Calculated properties

With r2SCAN+rVV10, we obtain for Ga4P4Se3S13 (space group P1) a net spin moment of 0.0 μ_B/atom.